Simulation summary

PbSn in contact with a-HfO<sub>2</sub> by r2SCAN with HSE06 band edges (remark: a learned potential made the glass; doubtful) => E<sub>F</sub> − E<sub>v</sub> at the interface 3.75 eV
MgSe(100)/SnO<sub>2</sub>(100) heterostructure by r2SCAN+rVV10 with HSE06 band edges => valence band offset of MgSe with respect to SnO<sub>2</sub> 2.91 eV, conduction band offset of MgSe with respect to SnO<sub>2</sub> 2.59 eV